Calculated properties

Formula  Space group  Case  Method  Remark  Result
tungsten molybdenum oxide (WMoO4)  P-1  -  r2SCAN  -  DOS(EF) (with SOC) 0.18 per eV per atom
Ag3Hf2F14  P-1  (110) surface, ending in F over Ag  r2SCAN  -  sphere-integrated magnetisation of the outermost silver atoms 0.39 Bohr magnetons
hafnium zirconium oxide (HfZrO4)  P21  aluminum replacing zirconium (AlZr)  r²SCAN with HSE06 band edges  further charges may be stable  ZPL energy for electron capture by the 0 charge state 4.62 eV; relaxation energy for electron capture in charge state 0 1.30 eV; mean phonon energy of the q → q − 1 electron-capture transition with q = 0 54 meV; lower bound on the electron–phonon coupling strength (Huang–Rhys S) for electron capture at defect charge 0 23.9; classical energy barrier to non-radiative electron capture by the defect in charge state 0 2.12 eV; emission maximum assuming radiative electron capture by a center of charge 0 3.32 eV
Sr2MgTeO6  C2/m  fluorine replacing oxygen (FO), crystallographic position 8j, x/a = 0.02, y/b = 0.26, z/c = 0.28  r²SCAN with HSE06 band edges  further charges may be stable  emission bandwidth at 300 K for hole capture by a center of charge -1 0.76 eV
strontium cobalt osmium oxide (Sr2CoOsO6)  P-1  -  r²SCAN+U  -  E_form -2.2 eV/atom
fergusonite LuNbO4  C2/c  interstitial Lu, in the growth that favours it most  r²SCAN with HSE06 band edges  -  defect formation energy E^f for a mid-gap Fermi level 2.12 eV
beta-In2S3  -  (110) facet, top layer half a layer of In3S6, then In, from the bulk band edges  HSE06  -  electron affinity 5.1 eV
zirconium silicide (ZrSi2)  Fddd  (010) facet, top layer Si, then Zr  r2SCAN  -  azimuthally averaged tensile surface stress 1.7 N/m
MgSiP2  Pna21  terbium replacing magnesium (TbMg)  HSE06  4f levels left out  donor level (+1/0) above Ev 2.05 eV; donor level (+1/0) below Ec 0.49 eV; acceptor level (0/-1) above Ev 2.52 eV; acceptor level (0/-1) below Ec 0.03 eV
Co2AlB2  Cmmm  (010) surface, ending in half a plane of Al over Co  r2SCAN  -  outward shift δz of outer Al atoms with respect to mid-slab -0.02 angstrom
wurtzite AlN  P63mc  hafnium–silicon defect pair (HfAl–SiAl)  HSE06  -  double donor level (+2/+1) above Ev 4.32 eV; double donor level (+2/+1) below Ec 1.28 eV; donor level (+1/0) above Ev 4.66 eV; donor level (+1/0) below Ec 0.94 eV; acceptor level (0/-1) above Ev 4.92 eV; acceptor level (0/-1) below Ec 0.68 eV
Na3BeAlSi2O8  P21212  (011) facet, top layer 2 O, then Be  r2SCAN  -  computed band gap energy at the crystal face 3.76 eV